Computed values

With DFT-r2SCAN, we obtain for SnGeSi2O8 in P3 (remark: doubtful) a directionally averaged hole effective mass (harmonic mean) of 2.678 m_0.